Computed values

compound	symmetry	case	theory	remark	result
CoCr2Te4	-	thin (001)-oriented layer, about 12 Å thick (on the ordered crystal's own axes)	PBEsol+DMFT	-	maximum long-time d-shell magnetic moment in the paramagnetic phase 3.957 Bohr magnetons; largest unscreened (instantaneous) d-shell local moment 4.099 Bohr magnetons
MoS3TaTe	P2/m	two-dimensional crystal, 3 layers	HSE06	doubtful	work function 5.11 eV